Formula; Space group; Method; Polycrystalline transverse sound velocity [km s⁻¹]; Debye temperature Θ_D from the average sound velocity [K]
SnSi4C5; R3m; GFN1-xTB (tight binding); 5.421; 790.0